DFT results

Al<sub>4</sub>ScYN<sub>6</sub> (Cm, no. 8) (at the lattice parameters of YScGa<sub>4</sub>N<sub>6</sub>) was studied in PBEsol, where its hole mass (harmonic mean over directions) equals 1.498 m_e.

Within PBE, TiPb<sub>3</sub>F<sub>10</sub> (Pmmm, no. 47) is found to have a hole mass (harmonic mean over directions) of 1.555 m_e.

LiNaC<sub>2</sub> (Imm2, no. 44) (+2% (010) biaxial strain) was studied in PBE (remark: doubtful), where its hole mass (harmonic mean over directions) equals 2.060 m_e.

Within PBE, Al<sub>2</sub>Mg<sub>3</sub>S<sub>6</sub> (R3, no. 146) is found to have a hole mass (harmonic mean over directions) of 2.078 m_e.

Within PBE+D3(BJ), Cd2ZnCl6 (P-3m1) (+4.5% uniaxial strain along [11-20]) (remark: doubtful) is found to have a hole mass (harmonic mean over directions) of 1.373 m_e.

Within r2SCAN+rVV10, SnTiBa<sub>2</sub>O<sub>6</sub> (P4/mmm, no. 123) (+1% strain applied along the [001] axis) (remark: doubtful) is found to have a hole mass (harmonic mean over directions) of 1.159 m_e.

Al<sub>5</sub>GaAs<sub>6</sub> (Cm, no. 8) was studied in GLLB-SC, where its hole mass (harmonic mean over directions) equals 0.254 m_e.

Within PBE+D3(BJ), 1T-tin diselenide is found to have a hole mass (harmonic mean over directions) of 0.549 m_e.